tetratitanium heptaoxide [C2/m] | r2SCAN+U | largest atomic moment 0.49 μB | magnetisation 0.00 T
Ca2SnS3 [P2_1/c] | r2SCAN | least direct gap in r2SCAN, from whose bands the model starts 1.54 eV
Sc2Ir2CdSb2 [P-4m2] | r2SCAN+rVV10 | formation energy -0.65 eV/atom
NaSbBr2F2 [P-1] | r2SCAN | magnetic moment 0.00 μB/atom